Calculated properties

[RPBE//rev-vdW-DF2] loss of one H atom from adsorbed CH2CHCH to the Rh(111) surface, leaving CH2CHC* and H* (remark: not checked against measurements): reaction energy (each species adsorbed separately) = -0.17 eV
[r2SCAN-D4/SMD//B3LYP-D4] aq. H2O2 oxidation of SiH(GeH3)(OH)-GeH3 (Si-Ge bond, SiGe cluster model), microsolvated by 3 additional H2O, c(etchant) = 1 mol/L, oxidation in multiple steps (remark: this method missed its lab check; in ωB97M-V/SMD it lies below a neighboring minimum, so is no barrier from that side): Gibbs energy of the first transition state relative to the separated reactants (Si-O forms and H transfer, 25 °C) = 57.8 kJ/mol, Gibbs energy of the second transition state relative to the separated reactants (H transfer, 25 °C) = 48.4 kJ/mol